crystal, space group, system, method, remark, electron effective mass [m_e]
HfNiSi, F-43m, "+3% biaxial strain in the (001) plane, other dimensions held", PBEsol, doubtful, 0.73
ordered Zn0.5Cd0.5Ga0.5In1.5O4, #160, -, AM05, -, 0.18